Computed values

compound  symmetry  method  ε_∞  lowest optical phonon frequency at Γ [cm^-1]  maximum zone-center phonon frequency with LO-TO splitting [cm^-1]
ordered CaTe0.8S0.2  Immm  DFT-r2SCAN  5.68  39  268
NaGe3P3  Pmc21  DFT-r2SCAN  8.40  47  400